First-principles data

We ran HSE06 on magnesium incorporated on the titanium sublattice in anatase titanium dioxide [I4$_1$/amd] (M$_{tot}$ = 1 μ_B at q = -1, M$_{tot}$ = 0 μ_B at q = -2) (remark: one charge is never the lowest (negative U); such energies were too low in their lab check) and found that its vertical emission energy for radiative capture of an electron by the defect in charge state -1 is 1.13 eV.
When iridium incorporated on the zinc sublattice in MgZnSe$_2$ [P$\bar{4}$m2] (ordered alloy) is calculated with HSE06 (remark: spin-orbit coupling matters here, and is left out; less sure for a partly filled d or f shell; a charge may not be stable; the host's gap may be too narrow), the charge-state transition level (2+/1+) referenced to the VBM is 0.28 eV and the charge-state transition level (2+/1+) under the CBM is 2.67 eV.
When the reaction CO2* → CO* + O* on Mo(321) precovered with 9.0 CO per nm² (1.11 nm² cell) is calculated with rev-vdW-DF2 (remark: this method missed its lab check on clean surfaces' barriers; the layer has a lower arrangement that the search missed; the barrier may be far too high, as the path may not begin at the reactant's lowest pose; the layer rearranges into a higher form than its reference, and a lower one may exist; the search may have missed a lower arrangement of the layer; any barrier to entering the layer is left out), the apparent activation barrier, referenced to the gas-phase reactant is -0.43 eV.
We ran transition-state theory on rev-vdW-DF2//r²SCAN+rVV10 on the reaction Ga (second layer) + Si (top layer) → Ga (top layer) + Si (second layer) (direct exchange between the top two layers; the two bonded atoms swap places directly, with no adatom or vacancy to help) on clean Si(001)-2x1 with its in-plane lattice constant changed by −3.0% (2.22 nm² supercell) (remark: not checked against measurements; the reference surface relaxed to a lower form) and found that its log10 k (k in s⁻¹) at 400 °C is 8.0, its log10 k (k in s⁻¹) at 600 °C is 9.3, its log10 k (k in s⁻¹) at 800 °C is 10.0 and its log10 k (k in s⁻¹) at 1000 °C is 10.6.
We ran PBEsol on the band of the umbrella of SiH3 bonded to O (mixed with the antisymmetric deformation of SiH3 bonded to O; one mode per cell) at the reacting site after the step O-H* + SiH3(NiPr2) → O-SiH3* + HNiPr2 on a-InGaZnO$_4$ with 6.9 surface OH sites per nm² (1.2 nm² surface cell) (remark: not checked against measurements; one small patch, and a learned potential made the glass; the product may have lower forms; rough, from few k-points) and found that its in-plane IR intensity per cell (x + y) is 68 km/mol.
When Si$_2$H$_6$ adsorbed on Cl-terminated Si(111), with one Cl on each top Si atom (intact molecule, surface coverage 0.87 nm^-2) is calculated with r²SCAN+rVV10 (remark: at best metastable, as a reacted form is lower in r2SCAN+rVV10; some Bader basins are ill defined), the total Bader charge summed over the adsorbate atoms, net of nuclear charge is 0.01 e.
When an O atom (in H2O; bonded to 2 H, and to Ga of the surface; donating an H bond to O) of reacted H2O2 (split into H2O (on Ga) and O (on As and Ga)) on bare GaAs(110) surface (coverage = 0.74/nm2) is calculated with r²SCAN ΔSCF on r²SCAN+rVV10 geometries (remark: not checked against measurements; other products may be lower), the O 1s core-level shift (CLS) referenced to the O with H and O as bonded neighbors in isolated gas-phase H$_2$O$_2$ is -2.37 eV, the ΔE$_B$^IS(O 1s) with respect to O bound to H and O in gaseous H$_2$O$_2$ is 0.20 eV and the final-state screening contribution to the O 1s XPS shift with respect to O bonded to H and O in gas-phase H$_2$O$_2$ is -2.57 eV.
We ran r²SCAN+rVV10 on the reaction C3H8(g) → CH(CH3)2* + H* (dissociative adsorption; CH(CH3)2 goes to the In atom and H to the N atom) at two bonded surface atoms (bare In and bare N) on adsorbate-free InN(11$\bar{2}$0) (1.40 nm² supercell) (remark: this method missed its lab check on barriers; the saddle covers only part of the step) and found that its activation energy with respect to the adsorbed reactant is 1.27 eV and its saddle-point energy relative to the separated reactants is 0.76 eV.
We ran HSE06 on a complex of a missing hafnium atom and a silicon antisite on the hafnium site in zircon-type hafnium silicate (charge -1, spin 1/2, about C1 symmetry, nucleus: Hf with 8 O at 2.10 to 2.26 Å, 4.55 Å from the atom with the most spin) and found that its net unpaired spin inside the atomic Voronoi polyhedron is -0.001 electrons.
When a parallel bilayer of H-WTe2 on SnS2 in AbC AbA stacking (stacking notation starts at the bottom, capitals mark anions, common in-plane lattice imposed on the layers) is calculated with r²SCAN+rVV10 (remark: not checked against measurements; rough, as the gap is nearly or fully closed), the distance from the top atomic plane of the lower layer to the bottom atomic plane of the upper layer is 3.332 Å, the ΔV (top vacuum − bottom vacuum) is 140.2 mV, the ω$_{shear}$ (rigid layers) is 14.8 1/cm, the layer-breathing phonon frequency with the layers treated as rigid is 25.9 1/cm and the net number of electrons transferred per unit area from the lower layer to the upper layer is -5.27 ×10¹² cm⁻².
When atomic Cl adsorbed on Si-terminated IrSi(011) (axes b < a < c) precovered with 10.2 P per nm² (1.57 nm² cell) is calculated with rev-vdW-DF2 (remark: this method missed its lab check on clean surfaces; the surface itself rearranges; the layer rearranges into a higher form than its reference, and a lower one may exist; an adsorbed state may be short-lived), the adsorption energy E$_{ads}$ (negative = bound) is -2.63 eV and the change in adsorption energy relative to the clean surface (positive = weaker binding) is 1.02 eV.
When gaseous Zr(SH)3 (name: tris(sulfanyl)zirconium) is calculated with binary-encounter-Bethe (BEB) theory on G0W0 levels//ωB97X-D3(BJ) (remark: not checked against measurements), the electron-impact TICS at 8 eV is 0.0688 Å², the electron-impact TICS at 10 eV is 0.352 Å², the electron-impact TICS at 12 eV is 1.87 Å², the electron-impact TICS at 15 eV is 4.89 Å², the electron-impact TICS at 20 eV is 9.38 Å² and the electron-impact TICS at 30 eV is 14.6 Å².
We ran HSE06 ΔSCF on r²SCAN geometries on a complex of a nitrogen interstitial defect and sulfur incorporated on the carbon sublattice in 4H-silicon carbide (4H polytype, charge +1, on the C site with 4 Si at 1.88 to 1.90 Å, atom: Si with 3 C at 1.87 to 2.10 Å, 1 N at 1.90 Å and 1 S at 2.19 Å, 1.9 Å from the defect) (remark: such values missed their lab check; the frozen core may make Si's shifts 10 to 20% too large) and found that its Si 2p XPS chemical shift vs. the equivalent site in the defect-free crystal is 0.89 eV and its Si 2p XPS chemical shift vs. the mean of all silicon sites in the defect-free crystal is 0.87 eV.
We ran r²SCAN+rVV10 on a C atom (bonded to 3 C and Pt) of intact adsorbed Pt(MeCp)Me3 on bare Co(0001) (coverage 1.19 per nm²) (remark: at best metastable, as a reacted form is lower) and found that its smallest bond length d(C–C) is 1.41 Å, its longest C–C bond is 1.49 Å, its bonded C–Pt distance is 2.33 Å and its vertical position with respect to the top non-H surface atom prior to adsorption is 3.0 Å.
When a complex of a lithium interstitial defect and silver incorporated on the zinc sublattice in zincite (zinc oxide) (charge +1, spin 1/2, about Cs symmetry, nucleus: Zn with 4 O at 1.95 to 1.99 Å, 2.97 Å from the atom with the most spin, mean of 2 alike) is calculated with r²SCAN on HSE06 geometries (remark: the isotropic part lacks core polarization), the isotropic part of the zinc-67 hyperfine coupling is -7.57 MHz and the axial component (A∥ − A$_{iso}$)/2 of the ⁶⁷Zn hyperfine tensor is -1.19 MHz.
We ran r²SCAN on r²SCAN+rVV10 geometries on an O atom (in Cl3HOV; bonded to H and V; donating an H bond to O) of the adsorbed product of the step O-H* + VOCl3 → O-VCl3(OH)* on α-cristobalite SiO$_2$(101) surface with 4.9 single silanol groups per nm² (coverage = 0.61/nm2) (remark: the product may have lower forms) and found that its initial-state Bader charge of O (no core hole) is -0.97 e, its final-state partial charge on O from Bader analysis, including the charge of the core hole is -0.67 e and its extra electrons in the adsorbate's Bader volumes with the core hole relative to the ground state (overestimate of charge transfer) is 0.23.